Simulation summary

Within GGA-PBEsol, the (100) facet of orthorhombic ordered Ge0.5Si0.5O2 [Pmn2_1] (thickness t = 8.3 Å) (remark: doubtful: it includes the strain energy of another functional's geometry) is found to have a surface energy per unit area of 2.20 J m-2. Within PET-OMat-S (machine-learned potential), the (11-20) surface of Pb3CdS4 [R-3m] (6.2 Å film) is found to have a surface energy per unit area of 0.40 J m-2. The (110) facet of tetragonal HfTi2N3 [I4/mmm] (thickness t = 6.5 Å) was studied in GGA-PBEsol, where its surface energy per unit area equals 1.54 J m-2. Within GGA-PBE, the (001) surface of rock-salt PbTe [Fm-3m] (12.9 Å film) (remark: doubtful: it includes the strain energy of another functional's geometry) is found to have a surface energy per unit area of 0.13 J m-2.